Calculated properties

DFT-PBEsol predicts that the (010) surface of HfTaNbC3 [Imm2] (4.5 Å film) has a vacuum work function of 3.28 eV.
optB88-vdW predicts that a (10-10) film of SnCu (about 7 Å thick, with Bi for the outermost Sn) has a vacuum work function of 4.64 eV.
DFT-PBE gives Si7C [P-43m] a N(E) within ~0.4 eV of EF of 0.071 states/eV per atom.
optB88-vdW gives RbPb2AsBr2 [P-6m2] a calculated energy gap of 0.21 eV.
HSE06@PBE gives the (110) surface of AlGaInP3 [No. 20] (d_slab = 10.6 Å) a valence band maximum below the vacuum level of 5.51 eV.
DFT-r2SCAN predicts that VMoWNbO8 [Pmmm] (remark: doubtful: the cell and its end members may not have kept one structure) has a mixing enthalpy with respect to Pmmm VW2NbO8 and Pmmm VMo2NbO8 of 1.798 meV per atom.
HSE06@PBE predicts that a sheet of BiSbI6 [R3] (3 layers) has a calculated Eg^dir of 2.786 eV.
DFT (LDA) gives ordered SrZr0.5Ti0.5O3 [No. 225] a ΔHf of -3.63 eV per atom.
DFT-PBEsol gives AuNa3O [No. 221] a bulk modulus K of 35 GPa.
optB88-vdW predicts that a neutral Pd vacancy defect (Vac_{Pd}) in PdSe2 [No. 205] (24 atoms per supercell) has a N(E) within ~0.4 eV of EF of 0.554 states/eV per atom.
DFT (LDA) gives CP5Ti6 [No. 10] a N(E) within ~0.4 eV of EF of 0.555 states/eV per atom.
DFT-PBEsol gives the (11-20) surface of Ag [R-3m] (4.3 Å film) a N(E) within ~0.2 eV of EF of 0.256 states/eV per atom.
DFT-PBE predicts that a Zr substitutional on Ti (Zr_{Ti}) (site 2 of 3) in Al8Ti3W [No. 38] (1 out of 9) (remark: doubtful: it includes the strain energy of another functional's geometry) has a substitutional energy of -0.11 eV.
PET-OMat-S (machine-learned potential) predicts that a B substitutional on Be (B_{Be}) in BeO2Zn [No. 156] (1 out of 9) has a substitutional energy of 2.74 eV.
revPBE predicts that a neutral O vacancy defect (Vac_{O}) (next to 1 Ge and 2 Si) in ordered Ge0.5Si0.5O2 [No. 14] (relative to the pure elements, supercell of 36 atoms) (remark: doubtful: it includes the strain energy of another functional's geometry) has a defect formation enthalpy ΔHf of 4.56 eV.
DFT-PBE gives AlAs6GaIn4 [No. 21] a ΔHf of -0.28 eV per atom.